First-principles data

## Cu2ZnSnS4 [I-42m], Bi substituting for Sn, 1 in 4
PBEsol+D3 results
remark: doubtful: it includes the strain energy of another functional's geometry
substitution energy E_sub: 1.22 eV

## SSb4SeTe4, substitutional tin on the antimony site (SnSb) (site 4 of 4) in a sheet, 1 out of 8
GGA-PBEsol results
remark: doubtful
total spin magnetic moment of the cell: 0.365 μ_B
highest spin magnetic moment among all atomic sites: 0.043 μ_B

## Al2B3N5 [Cm]
GGA-PBE results
computed maximum gap around the Fermi energy: 3.003 eV
computed energy separation between the highest filled and lowest empty states: 3.003 eV

## Bi4Ni3 [C2/m, No. 12]
GGA-PBEsol results
density of states within about 0.2 eV of the Fermi energy: 0.465 states/eV per atom